DFT results

Formula, Space group, Case, Functional, Remark, Result
K2NiF4-type C2S, -, -, "r2SCAN+U ΔSCF, scaled to measurement", -, estimated energy of Ce³⁺'s lowest 4f-5d absorption 3.44 eV
Cd₂ZnS₃, Imm2, (130) face, r²SCAN, -, surface energy 0.65 J/m²
pyrochlore lutetium hafnate, -, -, DD-r2SCANH with spin-orbit coupling, -, computed band gap 5.13 eV
Ti₄TaC₄, I4/m, interstitial O atom, r²SCAN, -, binding energy of one added O atom 5.16 eV; volume that one added O atom takes up 0.4 Å³; change of the cell's net moment with one O atom added 0.00 μB
Ca₄Bi₂O, I4/mmm, -, "G₀W₀@r2SCAN, before the exciton", -, "computed band gap by G0W0, before the exciton 1.98 eV"
HfTiAl, P3̄m1, (112̄0) face, r²SCAN, "on (11−20), nearest to Ti", barrier to splitting adsorbed H2O in r2SCAN 0.25 eV; transition-state energy for splitting H2O in r2SCAN -0.662 eV
Al₃AsTe₃, Cm, -, r2SCAN+rVV10, -, bulk modulus 44 GPa
Ca₈Ta₁₁NbO₃₈, P2, -, r2SCANh, -, computed band gap 4.08 eV
ordered Mg₀.₈Hg₀.₂S, Cmc2₁, -, HSE06, -, volume 23.3 Å³ per atom
CaAl(HPO₄)(PO₄)·2H₂O, P2₁, (001) face, r2SCAN+rVV10, -, ionization potential 6.14 eV
Nb4Fe2N, Fd-3m, -, r²SCAN, -, shear modulus 110 GPa; Young's modulus 280 GPa
HgZn₂Te₃, Cc, -, evGW0 from r2SCAN, -, least direct gap by evGW0 1.66 eV